First-principles data

SnKBr$_{2}$F in P2$_{1}$/m by r2SCAN+rVV10 -> effective mass of electrons in the layer plane 0.50 m_e, m*$_{DOS}$ (electrons) 0.76 m_e, 300 K effective density of conduction-band states N$_{C}$ 1.7e+19 cm⁻³, energy of the next conduction band above the lowest one 0.34 eV, effective mass of a hole (m*$_{h}$) 1.2 m_e, hole mass m$_{h}$ along the layers 0.89 m_e
ScCuGeSe$_{3}$ in Cmcm by r²SCAN -> effective mass of electrons in the layer plane 0.60 m_e, m*$_{DOS}$ (electrons) 0.74 m_e, 300 K effective density of conduction-band states N$_{C}$ 1.6e+19 cm⁻³, energy of the next conduction band above the lowest one 0.68 eV, effective mass of a hole (m*$_{h}$) 0.72 m_e, hole mass m$_{h}$ along the layers 0.48 m_e